Calculated properties

Q: What does DFT-PBEsol give for the (101̄0) surface of molybdenum mononitride (space group P6₃/mmc) (film 12.3 angstroms in thickness)?
A: The N(E) within ~0.2 eV of E_F is 0.522 states/eV per atom.